crystal	symmetry	case	method	remark	result
monoclinic HfO2	-	complex of tungsten incorporated on the hafnium sublattice and silicon incorporated on the hafnium sublattice, ground-state configuration in each charge state	r²SCAN	the supercell may bias an open shell's anisotropy; not checked against measurements	lowest of the three principal elastic dipole components, charge +1, Fermi level pinned to the VBM (positive = lattice dilation) -20.9 eV; middle eigenvalue of the elastic dipole tensor, charge state +1, E_F at the valence band maximum (positive for lattice expansion) -2.8 eV; P_1 in the +1 charge state for E_F = E_v (elastic dipole principal values ordered P_1 ≥ P_2 ≥ P_3, positive for dilatation of the crystal) -1.3 eV
wurtzite GaN	P63mc	Li on Ga's site next to Zn on Ga's site, in its lowest form at each charge	DD-r²SCAN	the pair may not be bound; not checked against measurements	lowest of the three principal elastic dipole components, charge -2, Fermi level pinned to the VBM (positive = lattice dilation) 3.0 eV; middle eigenvalue of the elastic dipole tensor, charge state -2, E_F at the valence band maximum (positive for lattice expansion) 4.9 eV; P_1 in the -2 charge state for E_F = E_v (elastic dipole principal values ordered P_1 ≥ P_2 ≥ P_3, positive for dilatation of the crystal) 8.8 eV
α-Al2O3	R-3c	complex of hydrogen at an interstitial site and yttrium incorporated on the aluminum sublattice, ground-state configuration in each charge state	r²SCAN	not checked against measurements	lowest of the three principal elastic dipole components, charge +1, Fermi level pinned to the VBM (positive = lattice dilation) 22.7 eV; middle eigenvalue of the elastic dipole tensor, charge state +1, E_F at the valence band maximum (positive for lattice expansion) 25.0 eV; P_1 in the +1 charge state for E_F = E_v (elastic dipole principal values ordered P_1 ≥ P_2 ≥ P_3, positive for dilatation of the crystal) 29.6 eV
4H-SiC	-	complex of fluorine at an interstitial site and scandium incorporated on the silicon sublattice, ground-state configuration in each charge state	DD-r²SCAN	not checked against measurements	P_min (q = 0), lowest principal value of the elastic dipole tensor P_ij (P > 0 for expansion) 24.9 eV; median of the three elastic dipole tensor eigenvalues for the defect with charge 0 (positive when the crystal tends to expand) 25.1 eV; largest eigenvalue of the defect force-dipole tensor at charge 0 (positive when the defect expands the lattice) 36.4 eV
zinc-blende GaAs	-	complex of hydrogen at an interstitial site and a gallium-on-arsenic antisite defect, ground-state configuration in each charge state	HSE06	the spin is unsure	lowest of the three principal elastic dipole components, charge +1, Fermi level pinned to the VBM (positive = lattice dilation) 1.1 eV; middle eigenvalue of the elastic dipole tensor, charge state +1, E_F at the valence band maximum (positive for lattice expansion) 9.5 eV; P_1 in the +1 charge state for E_F = E_v (elastic dipole principal values ordered P_1 ≥ P_2 ≥ P_3, positive for dilatation of the crystal) 11.1 eV
zinc-blende ZnS	F-43m	complex of hydrogen at an interstitial site and sodium incorporated on the zinc sublattice, ground-state configuration in each charge state	DD-r²SCAN	not checked against measurements	P_min (q = 0), lowest principal value of the elastic dipole tensor P_ij (P > 0 for expansion) 3.7 eV; median of the three elastic dipole tensor eigenvalues for the defect with charge 0 (positive when the crystal tends to expand) 9.7 eV; largest eigenvalue of the defect force-dipole tensor at charge 0 (positive when the defect expands the lattice) 9.7 eV
bixbyite Y2O3	-	complex of silicon incorporated on the yttrium sublattice and germanium incorporated on the yttrium sublattice, ground-state configuration in each charge state	HSE06	not checked against measurements	lowest of the three principal elastic dipole components, charge -2, Fermi level pinned to the VBM (positive = lattice dilation) -1.9 eV; middle eigenvalue of the elastic dipole tensor, charge state -2, E_F at the valence band maximum (positive for lattice expansion) 1.6 eV; P_1 in the -2 charge state for E_F = E_v (elastic dipole principal values ordered P_1 ≥ P_2 ≥ P_3, positive for dilatation of the crystal) 14.9 eV
HfZrO4	Pc	complex of hydrogen at an interstitial site and yttrium incorporated on the hafnium sublattice, ordered alloy, ground-state structure in each charge state	HSE06	not checked against measurements	lowest of the three principal elastic dipole components, charge -2, Fermi level pinned to the VBM (positive = lattice dilation) 4.6 eV; middle eigenvalue of the elastic dipole tensor, charge state -2, E_F at the valence band maximum (positive for lattice expansion) 11.6 eV; P_1 in the -2 charge state for E_F = E_v (elastic dipole principal values ordered P_1 ≥ P_2 ≥ P_3, positive for dilatation of the crystal) 22.8 eV
rutile GeO2	P4_2/mnm	complex of aluminum incorporated on the germanium sublattice and aluminum incorporated on the germanium sublattice, ground-state configuration in each charge state	DD-r²SCAN	the supercell may bias an open shell's anisotropy; not checked against measurements	lowest of the three principal elastic dipole components, charge -1, Fermi level pinned to the VBM (positive = lattice dilation) -3.8 eV; middle eigenvalue of the elastic dipole tensor, charge state -1, E_F at the valence band maximum (positive for lattice expansion) 0.1 eV; P_1 in the -1 charge state for E_F = E_v (elastic dipole principal values ordered P_1 ≥ P_2 ≥ P_3, positive for dilatation of the crystal) 5.4 eV
alpha-quartz SiO2	P3221	N on O's site next to S on O's site, in its lowest form at each charge	HSE06	not checked against measurements	lowest of the three principal elastic dipole components, charge -1, Fermi level pinned to the VBM (positive = lattice dilation) 2.0 eV; middle eigenvalue of the elastic dipole tensor, charge state -1, E_F at the valence band maximum (positive for lattice expansion) 3.1 eV; P_1 in the -1 charge state for E_F = E_v (elastic dipole principal values ordered P_1 ≥ P_2 ≥ P_3, positive for dilatation of the crystal) 9.2 eV
rhombohedral LaAlO3	R-3c	Ca on La's site next to Hf on Al's site, in its lowest form at each charge	HSEsol	rough, as the host's stress is far from linear; depends on the cell's size; not checked against measurements	P_min (q = 0), lowest principal value of the elastic dipole tensor P_ij (P > 0 for expansion) 6.7 eV; median of the three elastic dipole tensor eigenvalues for the defect with charge 0 (positive when the crystal tends to expand) 11.3 eV; largest eigenvalue of the defect force-dipole tensor at charge 0 (positive when the defect expands the lattice) 33.3 eV
β-Ga2O3	-	complex of hydrogen at an interstitial site and beryllium incorporated on the gallium sublattice, ground-state configuration in each charge state	DD-r²SCAN	the supercell may bias an open shell's anisotropy; not checked against measurements	lowest of the three principal elastic dipole components, charge +1, Fermi level pinned to the VBM (positive = lattice dilation) -9.4 eV; middle eigenvalue of the elastic dipole tensor, charge state +1, E_F at the valence band maximum (positive for lattice expansion) -6.2 eV; P_1 in the +1 charge state for E_F = E_v (elastic dipole principal values ordered P_1 ≥ P_2 ≥ P_3, positive for dilatation of the crystal) -0.2 eV